Simulation summary

formula; symmetry; case; method; remark; result
HfZrO4; Pc; C on O's site next to C on O's site, an ordered alloy, in its lowest form at each charge; DFT-r2SCAN; "its two charges lie on unlike sites or axes; not checked against measurements"; "transition level above valence band (0/-2) 3.26 eV; pressure coefficient of the transition level's height above the valence band (0/-2) -1 meV/GPa; pressure coefficient of the transition level's depth below the conduction band (0/-2) 14 meV/GPa"
low quartz (silicon dioxide); -; S(O)–Zr(Si) center, lowest-energy structure taken separately for each charge; DD-r²SCAN; not checked against measurements; transition level above valence band (+2/+1) 3.03 eV